Simulation summary

r2SCAN meta-GGA gives hexagonal Hf₅NiSb₃ (P6₃/mcm) a cell volume per atom of 20.0 Å³/atom.